a w-Zn<sub>0.67</sub>Mg<sub>0.33</sub>O(0001) capacitor (Pd(111) electrodes, shorted, V = 0) (8 cation monolayers, chemically ordered with zigzag rows of the minor cation, single-domain state, abrupt contacts to fcc Pd strained onto the film) was studied in RPBE on r2SCAN+rVV10 geometries (remark: the same calculation in r2SCAN+rVV10 missed its lab check; sensitive to spin; includes any change in the interface's bonding), where its change in the electron barrier on polarization switching (pointing away from the electrode minus toward it) equals -0.18 eV. a Si dangling bond (backed by two Si and one O) with P in place of the Si near the interface of SiO2 on Si0.75Ge0.25(001) strained to Si (0.8 Å into the Si0.75Ge0.25 from interface 2) was studied in hybrid DFT (HSE06) (remark: one site in one model; not checked against measurements), where its passivation reaction energy (negative if exothermic) exchanging atoms with black P and Si (Fermi level at mid-gap of Si0.75Ge0.25) equals -0.27 eV. polar orthorhombic Hf<sub>0.5</sub>Zr<sub>0.5</sub>O<sub>2</sub> (Pca2₁) with N on 3.12% of anion sites, charge-compensated by vacancies on 1.56% of O sites ((111) layer under equibiaxial strain of +2%, one Hf<sub>16</sub>Zr<sub>16</sub>O<sub>61</sub>N<sub>2</sub> special quasi-random cell, domain-wall-free polarization reversal through the tetragonal phase) was studied in r2SCAN+rVV10 (remark: this method missed its lab check; real films switch at far lower fields), where its intrinsic coercive field from the path's steepest slope (forward) equals 9.8 MV/cm and its intrinsic coercive field from the path's steepest slope (backward) equals 6.8 MV/cm. Within DFT (r2SCAN), H interstitial in amorphous In-Sn-Zn-O (In:Sn:Zn = 4:1:1) (simulation cell of 150 atoms, sample ID 6, Fermi level at the conduction band bottom, energies vs. ½H<sub>2</sub>) (remark: a learned potential made the glass; the activation energy is too high, to judge by measurements on In-Ga-Zn oxides) is found to have a lowest formation energy plus long-range migration barrier (charge +1) of -0.27 eV.